Simulation summary

Q: What does LDA on r²SCAN+rVV10 geometries give for a freestanding (001)-oriented Hf0.5Zr0.5O2 thin film 4 cation layers thick, cut from the ferroelectric orthorhombic Pca2_1 phase (polarized along c, alternating planes of hafnium and zirconium, F⁻ attached to the positive face and fluorine substituted for oxygen on the negative face, 1 of each per 26 Å²) (remark: not checked against measurements; rough, as the bare film leaves this phase)?
A: The energy change from the bare film (per pair of charges put on the faces, taking up HF and giving off H2O, negative if favorable) is -2.004 eV.